With r²SCAN, we obtain for CaCu5-type lanthanum pentanickel (+0.5% isotropic strain within the (0001) plane) a net moment of 0.28 μB per atom.

With SCAN, we obtain for MnZnO2 (Pmc21) (-3% biaxial strain in the (001) plane) a net moment of 1.25 μB per atom.